With SG4, we obtain for a neutral scandium antisite on the lanthanum site (Sc(La)) in LaScAl4 (space group C2/m, #12) (36-atom cell, μi = μi(pure element)) (remark: doubtful: it includes the strain energy of another functional's geometry) a defect formation energy of 0.19 eV. With PBEsol, we obtain for a neutral oxygen interstitial defect (O(i)) in TlMnAlF6 (space group P312, #149) (27-atom cell, μi = μi(pure element)) a defect formation energy of 0.13 eV. Calculations on a neutral P-on-Na antisite in Na2TlPS4 (space group I-42m) (32-atom cell, from the pure elements) with r2SCAN yield a defect formation energy of 4.68 eV. With optB88-vdW, we obtain for a neutral vacancy on the germanium sublattice (V(Ge)) (site 1 of 3) in SiGe (space group P-6m2, #187) (Ge-rich case, periodic cell with 36 atoms) (remark: doubtful: it includes the strain energy of another functional's geometry) a defect formation energy of 2.80 eV. Calculations on a neutral vacancy on the yttrium sublattice (V(Y)) (site 2 of 2) in Y6Sb5Se (space group C2/m, #12) (36-atom cell, μi = μi(pure element)) with PET-OMAD-S (machine-learned potential) yield a defect formation energy of 3.43 eV. Calculations on a neutral native rhodium interstitial (Rh(i)) in Mg2RhAl4Ge2 (space group C2/m, #12) (36-atom cell, μi = μi(pure element)) with LDA (remark: doubtful: it includes the strain energy of another functional's geometry) yield a defect formation energy of -1.55 eV. Calculations on a neutral vacancy on the antimony sublattice (V(Sb)) (next to 4 Ga) in Ga4AlSb5 (space group I-4, #82) (30-atom cell, μi = μi(pure element)) with SCAN (remark: doubtful: it includes the strain energy of another functional's geometry) yield a defect formation energy of 3.24 eV. With PBEsol, we obtain for a neutral vacancy on the germanium sublattice (V(Ge)) in Co3Ga3Ge (space group R-3m, #166) (28-atom cell, μi = μi(pure element)) a defect formation energy of 1.22 eV. Calculations on a neutral zinc antisite on the tellurium site (Zn(Te)) in Hg2Zn3Se4Te (space group R3m, #160) (40-atom cell, μi = μi(pure element)) with optB86b-vdW (remark: doubtful: it includes the strain energy of another functional's geometry) yield a defect formation energy of 2.78 eV. Calculations on a neutral native indium interstitial (In(i)) in Y6In2CO (space group Fm-3m, #225) (30-atom cell, μi = μi(pure element)) with r2SCAN+rVV10 yield a defect formation energy of 3.76 eV. With PBEsol, we obtain for a neutral vacancy on the iron sublattice (V(Fe)) in ZrFeGa5 (space group P4/mmm, #123) (28-atom cell, μi = μi(pure element)) a defect formation energy of 0.94 eV. With r2SCAN, we obtain for a neutral Sn-on-S antisite (4-fold site) in CaSn2S4 (space group Ama2) (28-atom cell, from the pure elements) a defect formation energy of 2.53 eV. With PET-MAD-S 1.6 (machine-learned potential), we obtain for a neutral carbon interstitial defect (C(i)) in Sc3O (space group P6_3/mcm, #193) (Sc-rich case, periodic cell with 24 atoms) a defect formation energy of -1.79 eV. Calculations on a neutral vacancy on the palladium sublattice (V(Pd)) in SrZrPd2 (space group P4/mmm, #123) (32-atom cell, μi = μi(pure element)) with SevenNet-l3i5 (machine-learned potential) yield a defect formation energy of 1.76 eV. With HSE06, we obtain for a neutral vacancy on the zirconium sublattice (V(Zr)) in ZrPd6Au2 (space group C2/m, #12) (36-atom cell, μi = μi(pure element)) (remark: doubtful: it includes the strain energy of another functional's geometry) a defect formation energy of 4.74 eV. With r2SCAN+SOC, we obtain for a neutral vacancy on the gold sublattice (V(Au)) (12-fold site) in Au3Al2 (space group R-3m, #166) (Au-rich case, periodic cell with 35 atoms) (remark: doubtful: it includes the strain energy of another functional's geometry) a defect formation energy of 0.79 eV.